Calculated properties

Within SOGGA, Mo (molybdenum) (Cccm) is found to have a DOS within ~0.2 eV of EF of 1.081 states/eV per atom.
Mg2PtSn (P4/mmm) was studied in r2SCAN, where its crystallographic density Dx equals 7.824 g/cm^3, its mean nearest-neighbour distance equals 2.841 Å, its cell parameter a equals 3.179 Å, its unit-cell parameter c equals 7.609 Å and its ⟨d⟩ from the Pt site to its 8 NNs equals 2.728 Å.
Within r2SCAN, GeZrSnO6 (Cm) is found to have a hole conductivity effective mass (directional harmonic mean) of 3.785 mₑ and a highest zone-center phonon frequency of the computed cell of 791.8 cm-1.
Within MACE-MPA-0 (machine-learned potential), Al₅PtZn (P4/mmm) (remark: without LO-TO splitting) is found to have a top zone-centre optical mode of 294 cm-1.
Within LDA, Li4AgI5 (R3m) is found to have an electron effective mass m* of 0.30 mₑ.
IrMnP₂Sr (I-4m2) was studied in HSE06, where its formation energy per atom equals -0.54 eV atom⁻¹.
BeS₂Zn (P3m1) was studied in PBEsol, where its electron effective mass m* equals 0.46 mₑ.
Al₆TaTi₄W (C2/m) was studied in r2SCAN+D3(BJ)-ATM, where its V/N equals 15.7 Å^3/atom.
AlSb (aluminium antimonide) (P4₂/mnm) (-1% [110] uniaxial strain) was studied in PET-MAD-S 1.6+D3(BJ) (machine-learned potential), where its average lattice thermal conductivity at 300 K equals 15.60 W/m·K, its lattice contribution to the thermal conductivity normal to the c axis at 300 K equals 13.32 W/m·K, its c-axis lattice thermal conductivity at 300 K equals 20.17 W/m·K and its κl,avg (300 K, no isotope scattering) equals 15.84 W/m·K. Experiment gives unstrained AlSb (F-43m) a thermal conductivity of 0.56 W/(cm K), or 56 W/(m K). Experiment gives unstrained AlSb (zincblende, F-43m) a thermal conductivity of 0.56 W/(cm K) (polycrystal, 300 K, large grain) and a thermal conductivity of 0.56 W/(cm K) (300 K).
AsBa₄BiSb₂Zn₂ (Pm) was studied in HSE06, where its V/N equals 35.1 Å^3/atom.
Cd₃SnTe₄ (I-42m) was studied in MS1, where its V/N equals 37.8 Å^3/atom.
Ca₆O₈Pt (Fm-3m) was studied in PBEsol, where its K0 equals 112 GPa.
Within PBEsol, Ca2Y4SO7 (R3m) is found to have an electron effective mass m* of 0.72 mₑ.
Within SevenNet-0 (machine-learned potential), AlHfPd₅ (P4/mmm) is found to have a formation energy per atom of -0.76 eV atom⁻¹.
As₅B₂In₃ (Imm2) was studied in PBEsol, where its Voigt–Reuss–Hill shear modulus equals 41.36 GPa, its Hill Young's modulus EH equals 104.8 GPa, its Voigt-Reuss-Hill Poisson ratio ν_VRH equals 0.267, its Vickers hardness (empirical model) equals 6.246 GPa, its isotropic aggregate VP equals 4.752 km s⁻¹ and its polycrystalline transverse sound velocity equals 2.678 km s⁻¹.
GeMgO₆Y₂ (R-3) was studied in PBEsol, where its formation energy per atom equals -2.96 eV atom⁻¹.